First-principles data

LaMg₆Ga₂ (space group P4/mmm)
functional: r2SCAN meta-GGA
NN Ga–Ga separation: 2.47 Å
minimum Mg–Ga interatomic distance: 2.77 Å
NN Mg–Mg separation: 3.14 Å
minimum La–Ga interatomic distance: 3.38 Å

YZrRh₂ (space group P4/mmm)
functional: r2SCAN meta-GGA
ε″ (interband, 0.5 eV): 52
ε″ (interband, 0.75 eV): 32
ε″ (interband, 1 eV): 23
ε″ (interband, 1.25 eV): 20
ε″ (interband, 1.5 eV): 15
ε″ (interband, 2 eV): 11

C₅H₈IN₃ (space group P2₁/c)
functional: r2SCAN+rVV10
convex hull distance ΔE_hull: 190 meV atom⁻¹
cohesive energy of the solid: 4.40 eV per atom
D_calc: 2.09 g/cm³
ΔH_f (incl. SOC): -0.104 eV per atom

NiPtCrO₆ (space group P3̄1c)
functional: r2SCAN+U
remark: metallic, and in good metals electrons carry most of the heat
bulk/shear modulus ratio: 2.29
speed of longitudinal sound waves: 6.03 km s⁻¹
transverse elastic wave velocity v_t: 3.17 km s⁻¹
average elastic wave velocity v_m: 3.54 km s⁻¹
Θ_D: 488 K
κ_ph,min: 1.5 W/(m·K)